Calculated properties

* AuGaS2 (R-3m): r²SCAN bulk over shear modulus 3.30, longitudinal sound speed 4.11 km/s, transverse sound speed 1.91 km/s, mean sound speed 2.15 km/s, Debye temperature 235 K, minimum lattice thermal conductivity 0.60 W/(m K)
* La2Co2Rh3B4 (Fmmm): r²SCAN (remark: metallic, and in good metals electrons carry most of the heat) bulk over shear modulus 1.93, longitudinal sound speed 6.05 km/s, transverse sound speed 3.35 km/s, mean sound speed 3.73 km/s, Debye temperature 469 K, minimum lattice thermal conductivity 1.3 W/(m K)
* ZrIrZn (Cmcm, no. 63): r²SCAN (remark: metallic, and in good metals electrons carry most of the heat) bulk over shear modulus 2.36, longitudinal sound speed 4.87 km/s, transverse sound speed 2.53 km/s, mean sound speed 2.84 km/s, Debye temperature 328 K, minimum lattice thermal conductivity 0.84 W/(m K)
* MgRuSb (P4/nmm, no. 129): r²SCAN (remark: metallic, and in good metals electrons carry most of the heat) bulk over shear modulus 2.24, longitudinal sound speed 4.70 km/s, transverse sound speed 2.49 km/s, mean sound speed 2.78 km/s, Debye temperature 307 K, minimum lattice thermal conductivity 0.74 W/(m K)
* Ca2CoO6Ta (No. 11): r²SCAN+U bulk over shear modulus 1.91, longitudinal sound speed 7.00 km/s, transverse sound speed 3.89 km/s, mean sound speed 4.34 km/s, Debye temperature 570 K, minimum lattice thermal conductivity 1.6 W/(m K)
* Sc$_5$SnTe$_5$ (C2/m, no. 12): r²SCAN+rVV10 (remark: metallic, and in good metals electrons carry most of the heat) bulk over shear modulus 1.53, longitudinal sound speed 4.42 km/s, transverse sound speed 2.61 km/s, mean sound speed 2.89 km/s, Debye temperature 287 K, minimum lattice thermal conductivity 0.59 W/(m K)
* C$_8$H$_9$NO$_2$S (P$\bar{1}$, no. 2): r²SCAN+rVV10 bulk over shear modulus 2.47, longitudinal sound speed 4.22 km/s, transverse sound speed 2.16 km/s, mean sound speed 2.42 km/s, Debye temperature 342 K, minimum lattice thermal conductivity 1.1 W/(m K)
* SiBr$_3$ (C2/m, no. 12): r²SCAN+rVV10 bulk over shear modulus 1.60, longitudinal sound speed 2.19 km/s, transverse sound speed 1.28 km/s, mean sound speed 1.42 km/s, Debye temperature 132 K, minimum lattice thermal conductivity 0.26 W/(m K)
* La$_3$Co$_2$Sn$_3$ (C2/m, no. 12): r²SCAN (remark: metallic, and in good metals electrons carry most of the heat) bulk over shear modulus 2.06, longitudinal sound speed 3.72 km/s, transverse sound speed 2.02 km/s, mean sound speed 2.25 km/s, Debye temperature 230 K, minimum lattice thermal conductivity 0.51 W/(m K)
* Sc$_3$Se (Pnma, no. 62): r²SCAN (remark: metallic, and in good metals electrons carry most of the heat) bulk over shear modulus 1.52, longitudinal sound speed 5.59 km/s, transverse sound speed 3.31 km/s, mean sound speed 3.66 km/s, Debye temperature 390 K, minimum lattice thermal conductivity 0.87 W/(m K)
* ZrPd$_6$Cu (P4/mmm, no. 123): r²SCAN (remark: metallic, and in good metals electrons carry most of the heat) bulk over shear modulus 3.30, longitudinal sound speed 4.80 km/s, transverse sound speed 2.23 km/s, mean sound speed 2.51 km/s, Debye temperature 302 K, minimum lattice thermal conductivity 0.84 W/(m K)
* AuAsO4 (I-4): r²SCAN bulk over shear modulus 1.57, longitudinal sound speed 3.95 km/s, transverse sound speed 2.32 km/s, mean sound speed 2.57 km/s, Debye temperature 321 K, minimum lattice thermal conductivity 0.84 W/(m K)
* Ge$_2$SiAs$_3$ (C2/m, no. 12): r²SCAN+rVV10 bulk over shear modulus 1.40, longitudinal sound speed 3.72 km/s, transverse sound speed 2.25 km/s, mean sound speed 2.49 km/s, Debye temperature 259 K, minimum lattice thermal conductivity 0.56 W/(m K)
* LiCa$_2$SiN$_3$ (P2$_1$/c, no. 14): r²SCAN bulk over shear modulus 1.74, longitudinal sound speed 6.85 km/s, transverse sound speed 3.91 km/s, mean sound speed 4.34 km/s, Debye temperature 556 K, minimum lattice thermal conductivity 1.5 W/(m K)
* UFeGa$_5$ (P4/mmm, no. 123): r²SCAN (remark: metallic, and in good metals electrons carry most of the heat) bulk over shear modulus 1.44, longitudinal sound speed 4.58 km/s, transverse sound speed 2.75 km/s, mean sound speed 3.04 km/s, Debye temperature 348 K, minimum lattice thermal conductivity 0.83 W/(m K)
* Cu$_2$NiO$_4$ (C2/c, no. 15): r²SCAN+U bulk over shear modulus 2.28, longitudinal sound speed 6.20 km/s, transverse sound speed 3.26 km/s, mean sound speed 3.65 km/s, Debye temperature 509 K, minimum lattice thermal conductivity 1.6 W/(m K)